Simulation summary

SrMoO3 (P21/m) by r²SCAN+U => formation energy -2.63 eV/atom; vs observed: SrMoO3 (Pm-3m): formation enthalpy = -306 kcal/mol (298 K)
HfTiO4 (I41/a) by GGA-PBE => density 7.38 g/cm³, energy above competing phases 33 meV/atom, cohesive energy 7.26 eV/atom; vs observed: HfTiO4 (Pbcn): density = 7.21 g/cm³
(CH₃N₂S)(SCN) (P1) by r²SCAN+D4 => computed least direct gap 3.08 eV
CsPbBiF6 (Ima2) by r²SCAN => density 5.07 g/cm³, energy above competing phases 91 meV/atom, cohesive energy 3.83 eV/atom
CaFeHO₃ (P3̄m1) by r²SCAN+rVV10 => largest atomic moment 3.56 μB, magnetisation 0.00 T, lead of parallel spins over the best other order -181 meV per magnetic atom
AgAuF₈Rb₂ (Fmmm) by r²SCAN => formation energy -1.93 eV/atom
YCuSn (P63/mmc) by r²SCAN => density 6.87 g/cm³, cohesive energy 4.39 eV/atom, states at Fermi level 0.28 per eV per atom
K₂MnO₃ (Imma) by r²SCAN+U => largest atomic moment 2.59 μB, magnetisation 0.00 T, lead of parallel spins over the best other order -82 meV per magnetic atom
InLi₅O₄ (Fmmm) by r²SCAN => density 3.49 g/cm³, energy above competing phases 109 meV/atom, cohesive energy 4.03 eV/atom
La2GeI2 (P-4m2) by r²SCAN+rVV10 => formation energy -1.14 eV/atom
Al₄CeIrSi₂ (P4/mmm) by r²SCAN => net magnetic moment 0.00 μB/atom
BBa₂H₃N₂ (P3m1) by r²SCAN => volume 18.8 Å³/atom
ScHS2 (Cmc21) by r²SCAN+rVV10 => density 2.32 g/cm³, energy above competing phases 30 meV/atom, cohesive energy 4.59 eV/atom
BeCO3 (R3) by r²SCAN0 => computed least direct gap 8.43 eV, density 2.03 g/cm³
Cu₂O₁₁V₄ (P1̄) by r²SCAN => net magnetic moment 0.00 μB/atom
I₁₀SnTl₆ (P3̄1c) by HSE06, on r²SCAN+rVV10's cells => slope of the HSE06 band gap with the logarithm of the volume 4.13 eV, HSE06 gap's slope with pressure -211.2 meV per GPa
B₂LaN₃ (Cmc2₁) by a learned potential, on a structure that the potential relaxed and DFT didn't => volume by a learned potential, on a structure that it relaxed and DFT didn't 12.26 Å³ per atom, formation energy by a learned potential, on a structure that it relaxed and DFT didn't -1.349 eV per atom, energy above rivals by a learned potential, on a structure that it relaxed and DFT didn't 86 meV per atom
Cl₆Cs₃Lu (P2₁/c) by r²SCAN+rVV10 => density 3.59 g/cm³, energy above competing phases 34 meV/atom, cohesive energy 3.99 eV/atom
BaCa2I3Br3 (P2/m) by GGA-PBE => net magnetic moment 0.00 μB/atom
FeLiS₂ (I4̄2d), transition: Néel by r²SCAN fit to orders => Curie-Weiss temperature by the fit to orders -2368 K, magnon bandwidth by the fit to orders 192 meV, magnon speed by the fit to orders 72.3 km/s
CCoMnSiSm (C2/m) by r²SCAN => density 7.14 g/cm³, energy above competing phases 19 meV/atom, states at Fermi level 0.31 per eV per atom
K2Na5O2I3 (I4/mmm) by r²SCAN => volume 25.4 Å³/atom
Na₂S (Pmm2) by r²SCAN => formation energy -1.18 eV/atom; vs observed: Na2S (cubic, Fm-3m): formation enthalpy = -372 kJ/mol (298 K)
CsNbI3 (P63/mmc) by r²SCAN+rVV10 => largest atomic moment 1.85 μB, magnetisation 0.00 T, lead of parallel spins over the best other order -177 meV per magnetic atom